Simulation summary

compound & symmetry & system & functional & result \\
\hline
monoclinic FeNiB2 & P2_1/m, no. 11 & periodic 2/2 multilayer & PBEsol & ρ 7.363 g cm⁻³; ⟨d_NN⟩ 1.944 Å; length of lattice vector a 3.921 Å; unit-cell edge length b 3.016 Å; length of lattice vector c 5.195 Å; angle β between the conventional lattice vectors a and c 91.66 degrees \\
rhombohedral CsRbSnCl6 & R-3m, no. 166 & periodic 2/2 multilayer & PBEsol & ρ 3.420 g cm⁻³; ⟨d_NN⟩ 2.706 Å; length of lattice vector a 7.231 Å; length of lattice vector c 35.37 Å; mean nearest-neighbour (NN) distance of rubidium for a coordination number of 12 3.607 Å; mean nearest-neighbour (NN) distance of cesium for a coordination number of 12 3.623 Å \\